Computed values

formula; case; functional; remark; result
Al₂O₃ on the As-terminated (001) face of In₀.₅Ga₀.₅As; "As dangling bond (backed by one Al, one Ga and one In) with added F (charge -1; spin moment 1 μB; 0.3 Å into the In0.5Ga0.5As from the interface; nearest its centre are Al at 1.5 Å, F at 1.6 Å and As at 1.6 Å) in a stack"; PBEsol on HSE06 geometries; "atoms' shifts narrowly missed their lab check; one small model of the interface; the alloy is an ordered stand-in; the passivant doesn't stay bonded at the defect; the defect has rebonded away from its first site"; "initial-state Al 2p binding-energy shift caused by the defect (one atom 3.3 Å from the defect's centre) -0.13 eV; initial-state In 3d binding-energy shift caused by the defect (one atom 3.4 Å from the defect's centre) -0.33 eV; initial-state O 1s binding-energy shift caused by the defect (one atom 4.0 Å from the defect's centre) -0.47 eV; initial-state O 1s binding-energy shift caused by the defect (one atom 4.1 Å from the defect's centre) -0.25 eV; initial-state Al 2p binding-energy shift caused by the defect (mean over 2 atoms 4.2 Å from the defect's centre) -0.45 eV; initial-state O 1s binding-energy shift caused by the defect (one atom 4.2 Å from the defect's centre) -0.26 eV"
Al₂O₃-covered Si(001); "O vacancy (charge +2; 2.8 Å into the amorphous Al2O3 from the interface; nearest its centre are Al at 2.1 Å, O at 2.1 Å and O at 2.3 Å) in a stack"; PBEsol on HSE06 geometries; "atoms' shifts narrowly missed their lab check; one small model of the interface; includes a wider rearrangement of the stack"; "initial-state Al 2p binding-energy shift caused by the defect (one atom 2.1 Å from the defect's centre) 1.26 eV; initial-state O 1s binding-energy shift caused by the defect (one atom 2.1 Å from the defect's centre) 0.68 eV; initial-state O 1s binding-energy shift caused by the defect (one atom 2.3 Å from the defect's centre) 1.24 eV; initial-state O 1s binding-energy shift caused by the defect (one atom 2.4 Å from the defect's centre) 1.50 eV; initial-state Al 2p binding-energy shift caused by the defect (one atom 2.4 Å from the defect's centre) 0.70 eV; initial-state Al 2p binding-energy shift caused by the defect (one atom 2.9 Å from the defect's centre) 0.28 eV"